formula  theory  remark  result  observed
Cu$_{2}$GeTe$_{3}$ (010) deposited on MnTiO$_{3}$ (10$\bar{1}$4)  r2SCAN+rVV10  -  closest atomic contact across the interface 1.99 Å; interface dipole potential 0.04 eV  -
Ru$_{7}$B$_{3}$ (0001) deposited on Cd$_{2}$GeAs$_{4}$ (100)  r2SCAN+rVV10  this method failed a lab check: work of separation  ideal work of separation (W$_{sep}$) 2.99 J m-2  -
Nb$_{6}$C$_{5}$/InAlAs$_{2}$ (110) Schottky contact  r2SCAN with HSE06 band edges  this method failed its lab check  Schottky barrier to the conduction band 0.56 eV; Schottky barrier to the valence band 0.80 eV  -
Fm-3m Li2Se(110) on P3121 GeO2(10-11)  r2SCAN+rVV10 with HSE06 band edges  -  valence band step from the substrate to the film 3.24 eV; conduction band step from the substrate to the film 1.48 eV  -
BiNbO$_{4}$ (010) deposited on Al$_{6}$Ge$_{5}$ (10$\bar{1}$1)  r2SCAN+rVV10  -  ideal work of separation (W$_{sep}$) 2.11 J m-2; closest atomic contact across the interface 1.76 Å; interface dipole potential -1.60 eV  -
Ti$_{3}$SiC$_{2}$ (0001) deposited on CdAs$_{2}$ (100)  r2SCAN+rVV10  this method failed a lab check: work of separation  ideal work of separation (W$_{sep}$) 3.49 J m-2  -
HfN (100)/ML BiOCl junction  r2SCAN+rVV10  -  W$_{ad}$ (unrelaxed) 1.072 J m-2; vertical separation d$_{z}$ at the interface 2.696 Å; work function Φ of the contact 2.252 eV; shift of the vacuum level caused by the 2D overlayer 1.645 eV  -
GeSb$_{2}$Te$_{4}$ (0001) deposited on GeSe (001)  r2SCAN+rVV10  -  ideal work of separation (W$_{sep}$) 0.26 J m-2; closest atomic contact across the interface 3.20 Å; interface dipole potential -0.07 eV  -
HfS$_{3}$/WSSe heterobilayer  HSE06 with r2SCAN's spin-orbit shift  -  computed band gap of the bottom layer 1.904 eV; computed band gap of the top layer 1.937 eV  -
cubic CdS (110) deposited on ScAlN$_{2}$ (010) [wurtzite (10-10)]  r2SCAN+rVV10  -  ideal work of separation (W$_{sep}$) 1.46 J m-2; closest atomic contact across the interface 2.16 Å; interface dipole potential 1.87 eV  -
film of Ni (111) on Cs$_{2}$PbCl$_{6}$ (111)  r2SCAN+rVV10 with HSE06 band edges  this method failed a lab check: a barrier's change between two metals on one substrate  Schottky barrier to the conduction band -0.19 eV; Schottky barrier to the valence band 2.61 eV  -
Pnma HfSi(110) on P213 FeSi(110)  r2SCAN+rVV10 with HSE06 band edges  this method failed a lab check: a barrier's change between two metals on one substrate  Schottky barrier to the conduction band 0.78 eV; Schottky barrier to the valence band 0.67 eV  -
Si0.15625Ge0.84375/Si0.3125Ge0.6875 on Si0.25Ge0.75(001)  HSE06 + SOC  -  conduction band step from the first layer to the second layer -0.136 eV; valence band step from the second layer to the first layer 0.138 eV; computed band gap of the first layer 0.899 eV; computed band gap of the second layer 0.902 eV  -
InN (11$\bar{2}$0)/CaSc$_{2}$O$_{4}$ (100) heterojunction  r2SCAN+rVV10 with HSE06 band edges  -  valence band step from the substrate to the film 1.09 eV; conduction band step from the substrate to the film -3.42 eV  -
film of Pb (001) on Al$_{2}$O$_{3}$ (01$\bar{1}$2) (corundum structure)  r2SCAN+rVV10  this method failed a lab check: a work of adhesion's change between two substrates  separation work 0.47 J m-2; W$_{ad}$ (capped at 2γ_metal) 0.47 J m-2; Young contact angle θ$_{Y}$ 90 degrees  Pb on Al2O3 (α): work of adhesion 0.19 J/m² ((0001) face, liquid metal, in Ar + H2, sessile drop contact angle)
amorphous Be$_{0.7}$In$_{0.3}$O$_{1.15}$/Si interface  DFT (r2SCAN)  a learned potential made the glass; this method failed its lab check  mass density of the insulator 4.418 g/cc; gate dielectric optical permittivity ε$_{opt}$ 3.315  -